{"compound": "Ga4InYN6", "space_group": "Cm, No. 8", "method": "PET-OMat-S (machine-learned potential)", "bulk modulus B0 [GPa]": 145}
{"compound": "stannite-type SnHgCu2Te4", "system": "Se_Te, 1 in 16", "method": "GGA-PBEsol", "substitution energy E_sub [eV]": -0.20}
{"compound": "HfSnS2Te2", "space_group": "P3m1", "system": "neutral Te vacancy (site 2 of 4), 36-atom cell", "method": "HISS", "average DOS within approximately ±0.4 eV of the Fermi level [states/eV per atom]": 0.288}
{"compound": "(001)-oriented Ni2Nb surface", "space_group": "I4/mmm, No. 139", "system": "3.9 Å film", "method": "WC", "calculated band-gap energy [eV]": 0.00}
{"compound": "VOF3", "space_group": "P21/c", "system": "sheet, 1 layer", "method": "r2SCAN+D3(BJ)", "cleavage energy Ecl [J m-2]": 0.21}
{"compound": "HfSnTe2", "space_group": "P4mm", "method": "r2SCAN+rVV10", "ρ_calc [g/cm^3]": 8.723, "nearest-neighbor distance averaged over all atoms [Å]": 3.043, "average distance between Hf and its 9 nearest neighbours [Å]": 3.077, "average distance between Sn and its 9 nearest neighbours [Å]": 3.092}
{"compound": "Ni2PtPdFe4Mn4", "space_group": "Cm, No. 8", "method": "MACE-MPA-0 (machine-learned potential)", "ΔHf [eV per atom]": -0.01}
{"compound": "CoCuSnBi", "space_group": "P3m1", "system": "(11-20) surface, 6.1 Å film", "method": "GGA-PBEsol", "E_surf [J m-2]": 1.14}
{"compound": "Mg2AgInS4", "space_group": "Cm", "system": "(010) surface, 4.1 Å film", "method": "HSE", "calculated band-gap energy [eV]": 3.15}
{"compound": "Y2ScInN", "space_group": "P4/mmm", "method": "PET-MAD-S 1.6 (machine-learned potential)", "remark": "doubtful: the cell and its end members may not have kept one structure", "alloy formation enthalpy from the Pm-3m parent compounds Sc3InN and Y3InN [meV/atom]": 8.692}
{"compound": "Bi4CeLaLi6", "space_group": "C2/m, No. 12", "method": "GGA-PBEsol", "average DOS within approximately ±0.4 eV of the Fermi level [states/eV per atom]": 0.714, "spin polarisation of the electronic states near the Fermi level [%]": 72.39, "largest on-site spin moment [Bohr magnetons]": 0.931, "alloy formation enthalpy from the P-3m1 parent compounds Li3CeBi2 and Li3LaBi2 [meV/atom]": 0.643}
{"compound": "MnSr2Si2O7 melilite", "system": "neutral Cu_i, 48-atom cell, from the pure elements", "method": "HSE", "energy of formation [eV]": 3.41}
{"compound": "(110)-oriented Al3AuY4 surface", "space_group": "P4/mmm, No. 123", "system": "12.6 Å film", "method": "GGA-PBEsol", "E_surf [J m-2]": 1.19}
{"compound": "GaIn2Zn9Ca3", "space_group": "Fmm2, No. 42", "method": "SevenNet-0 (machine-learned potential)", "ΔHf [eV per atom]": -0.28}
{"compound": "CuLa3O6", "system": "slab model of the (110) surface, about 10 Å thick (on the ordered crystal's own axes), with Se for the outermost O", "method": "HSE", "conduction band minimum below the vacuum level [eV]": 5.00}
{"compound": "Cs2Cd2AsBi", "space_group": "P4mm", "system": "neutral Cs interstitial, 24-atom cell, from the pure elements", "method": "GGA-PBEsol", "energy of formation [eV]": 1.68}
{"compound": "GaSiO3", "space_group": "P-31m", "method": "MACE-MPA-0 (machine-learned potential)", "atomic volume [Å³/atom]": 12.0}
{"compound": "SrHfO3", "space_group": "Cmcm", "method": "HSE", "calculated largest Eg near the Fermi energy [eV]": 5.584, "calculated HOMO-LUMO gap [eV]": 5.584, "experimental value": "SrHfO3 (cubic perovskite, Pm-3m): band gap 6.1 eV"}
{"compound": "ordered In0.6Ga0.4N", "space_group": "Imm2, No. 44", "system": "neutral Ga_In (site 1 of 2), 30-atom cell, from the pure elements", "method": "PET-OMAD-S+D3(BJ) (machine-learned potential)", "energy of formation [eV]": -1.10}
{"compound": "MoHfSb", "space_group": "I4/mmm, No. 139", "system": "neutral Mo_Hf, 30-atom cell", "method": "rev-vdW-DF2", "average DOS within approximately ±0.4 eV of the Fermi level [states/eV per atom]": 0.467}
{"compound": "CaRhSb2", "space_group": "P4/nmm", "system": "(100) surface, 10.8 Å film", "method": "GGA-PBEsol", "work function [eV]": 4.06}
{"compound": "CaPt2GaSn", "space_group": "P4/nmm", "system": "(100) surface, 8.5 Å film", "method": "r2SCAN+SOC", "remark": "doubtful: it includes the strain energy of another functional's geometry", "E_surf [J m-2]": 0.95}
{"compound": "CoCuAl", "space_group": "P3m1", "system": "Pt substituting for Cu, 25% Pt", "method": "r²SCAN", "average DOS within approximately ±0.4 eV of the Fermi level [states/eV per atom]": 0.500, "spin polarisation of the electronic states near the Fermi level [%]": -31.55, "M_tot per cell [Bohr magnetons]": 5.819, "largest on-site spin moment [Bohr magnetons]": 1.553}
{"compound": "Ni2Cu", "space_group": "I41/amd", "system": "(001) surface, 10.5 Å film", "method": "HISS", "remark": "doubtful: it includes the strain energy of another functional's geometry", "E_surf [J m-2]": -0.13}